Computed values

Calculations on ordered W0.5Mo0.5Se2 [P-3m1] with rev-vdW-DF2 yield a volume of 21 Å³/atom. With DFT-PBEsol, we obtain for Cu2BC2 [I4/mmm] (lattice parameters set to Li2BC2 values) a density of states within about 0.2 eV of the Fermi level of 0.312 states/eV per atom. With GFN1-xTB (tight binding), we obtain for ordered Bi2Se0.75Te0.25 [P3m1] (remark: doubtful: it relaxed to a cell whose proportions differ from the given one's by over 8%; without LO-TO splitting) a highest zone-center phonon frequency of 175 cm-1. With DFT-PBEsol, we obtain for Fe2Ga [Cmmm] (pressurized to 12 GPa) a longest distance from Ga to its first shell of neighbours of 2.600 Å and a change in volume of -5.957 %. Calculations on ordered Cs0.5Li0.5TaO3 [Fm-3m] (pressurized to 2.5 GPa) with PET-OMat-S (machine-learned potential) yield a longitudinal speed of sound in a polycrystal of 6.874 km/s, a transverse speed of sound in a polycrystal of 3.988 km/s and an elastic Debye temperature of 557.8 K. Calculations on CuHgZnO3 [Cm] (pressurized to 8 GPa) with DFT-PBEsol yield a density of 9.638 g/cm³, a mean distance to the nearest neighbour of 2.002 Å and a mean distance from the Cu site to its 4 nearest neighbours of 1.968 Å. With DFT-PBEsol, we obtain for ZrGeO4 [P-4m2] (remark: doubtful: it includes the strain energy of another functional's geometry) a formation energy of -2.4 eV/atom. With PBE+D3(BJ), we obtain for ordered AlSe0.625S0.375 [Pm] (biaxially strained by +0.8% in the (001) plane) a longest distance from Al to its first shell of neighbours of 2.567 Å and a strain normal to the (001) plane of -0.415 %. With PET-OMAD-S (machine-learned potential), we obtain for InBSb2 [P3m1] a volume of 25 Å³/atom. With DFT-PBE, we obtain for α-Zr2N2S (biaxially strained by +2.4% in the (11-20) plane) a lowest optical phonon at the zone centre (negative if imaginary) of 138.5 cm⁻¹. With AM05, we obtain for Sr3ReH7 [P63/mmc] (uniaxial [0001] strain of +3%) a hole mass (harmonic mean over directions) of 2.326 m_e. With DFT-PBEsol, we obtain for Sc3SnN [Pm-3m] a bulk modulus of 118 GPa. Calculations on AuBe5-type ZrNi5 [F-43m] (biaxially strained by -2.4% in the (111) plane) with PET-OMat-S (machine-learned potential) yield an energy relative to the unstrained cell of 15.86 meV/atom and a mean in-plane stress, positive in tension of -8.855 GPa. Calculations on NbZrN2 [P3m1] ([0001]–[1-100] shear strain: +0.75%) with r2SCAN+rVV10 yield a density of states within about 0.2 eV of the Fermi level of 0.655 states/eV per atom and a mean Fermi velocity of 3.045 10⁵ m/s. With MACE-MPA-0 (machine-learned potential), we obtain for TiZr2S6 [Immm] (remark: doubtful: it relaxed to a cell whose proportions differ from the given one's by over 8%) a volume of 19 Å³/atom. Calculations on HfTiZr2Se8 [C222] with AM05 yield a formation energy of -1.1 eV/atom. With DFT-PBEsol, we obtain for ordered Sn0.5Ge0.5S0.5Se0.5 [Pmc21] a volume of 23 Å³/atom. Calculations on MnFe2CoB2 [Cm] (biaxially strained by +1.6% in the (001) plane) with DFT-r2SCAN yield a net magnetic moment of 1.5 μB/atom. Calculations on InGaAlAs3 [P3m1] with DFT-PBE (remark: doubtful) yield an elastic constant C44 of 28.80 GPa, a Poisson's ratio (Hill average) of 0.274, a Vickers hardness (empirical estimate) of 4.534 GPa, a longitudinal speed of sound in a polycrystal of 4.520 km/s, a transverse speed of sound in a polycrystal of 2.523 km/s and an elastic Debye temperature of 283.8 K. With DFT-PBE, we obtain for Ce2ZrO6 [P-3m1] (+1.6% biaxial strain in the (0001) plane) an energy relative to the unstrained cell of 4.416 meV/atom and a mean in-plane stress, positive in tension of 3.666 GPa. With HSE06@PBE, we obtain for cinnabar HgTe a calculated smallest direct gap of 1.296 eV. In experiments on HgTe (F-43m), the band gap is 0.0 eV (300 K). Calculations on VAg3 [Pm-3m] (+1% uniaxial strain along [111]) with DFT-PBEsol yield a density of states within about 0.2 eV of the Fermi level of 0.713 states/eV per atom, a mean Fermi velocity of 3.325 10⁵ m/s, a spin polarisation near the Fermi level of 39.82 % and a largest spin moment on one atom of 2.990 μB. Calculations on MgZn3S2Te2 [P3m1] with DFT-PBE yield an elastic constant C13 of 29.28 GPa, an elastic constant C33 of 92.73 GPa, an elastic constant C44 of 19.98 GPa, a Poisson's ratio (Hill average) of 0.301, a longitudinal speed of sound in a polycrystal of 4.292 km/s and a transverse speed of sound in a polycrystal of 2.292 km/s. With SevenNet-0 (machine-learned potential), we obtain for CaZn2CdO4 [Pm] a bulk modulus of 81 GPa.